[r2SCAN+rVV10] unsupported (001) nanosheet comprising 6 cationic layers of m-HfO2 (P21/c), each surface carrying 3 added H2O per 26 Å² (remark: not checked against measurements): surface stress along the cell's 5.09 Å edge (positive if tensile) = -1.07 N/m, surface stress perpendicular to the cell's 5.09 Å edge (positive if tensile) = 0.90 N/m, magnitude of the shear surface stress along the cell's 5.09 Å edge = 0.11 N/m